Computed values

isolated Pt adatom on an unsupported GaS monolayer; dielectric-dependent range-separated hybrid r2SCAN; favored charge state with the Fermi energy at the gap centre: 0.00 e; highest accessible stable charge state q: 1 e; most negative thermodynamically stable charge: -2 e
alpha-Al2O3 (space group R-3c), yttrium-carbon pair (Y_{Al}–C_{Al}), charge +2, C1 symmetry, local vibrational mode: the 2nd highest of 3; r2SCAN meta-GGA (remark: its lab check passed, but had no case like this); harmonic vibrational frequency shift on substituting ¹³C for the defect's ¹²C: -40.9 cm^-1
neutral complex [Pd(NO3)2(H2O)2] in water, square planar, singlet, ligand bound by 2 O; ligand, in any protonation state: nitrate; ωB97M-V/SMD//B3LYP-D4 with no outer waters; Wiberg index of the palladium–oxygen bond to the ligand: 0.35; Pd–OH₂ bond order (Wiberg): 0.33
Li and Y co-doped wurtzite ZnO (8.33% and 8.33% of cation sites, respectively), zero pressure, single Zn40Li4Y4O48 SQS realization, lowest switching path found with all atoms free to move independently, 48 f.u.; DFT (PBEsol) (remark: not checked against measurements); polarization reversal barrier: 42.0 meV per formula unit